{"compound": "CN₄Zr₅", "space_group": "C2/m, #12", "method": "PET-OMAD-S (machine-learned potential)", "heat of formation [eV per atom]": -1.8}